compound & space group & case & functional & remark & result \\
\hline
ordered Hf0.5Zr0.5O2 & Pc, monoclinic & substitutional Sb impurity at the Hf site, total spin moment of 0 μB in the -3 charge state and 1 μB in the -4 charge state, with a metastable structure in the -4 charge state & HISS & one charge is never the lowest (negative U); the same atoms are lower as another defect; such values missed their lab check & optical ionization energy (vertical) for electron detrapping from charge -4 1.91 eV \\
monoclinic HfO2 & P21/c & Lu on Hf's site next to Lu on Hf's site, net spin 0 μB at charge 0 and 1 μB at charge -1, in a metastable form at charge -1 & DD-r²SCAN & one charge is never the lowest (negative U); the host also self-traps holes; such values missed their lab check & vertical absorption energy for exciting a valence band electron to the defect at charge 0 6.26 eV \\